Simulation summary

When the manganese–boron complex (Mn_i–B_Si) in diamond cubic Si in Fd-3m (charge 0, spin 2, about Cs symmetry, nucleus: Si with 4 Si at 2.36 to 2.41 Å and 1 Mn at 2.76 Å, 2.76 Å from the atom with the most spin) is calculated with PBEsol on HSE06 geometries, the net spin on the atom (in its Voronoi cell) is 0.050 electrons.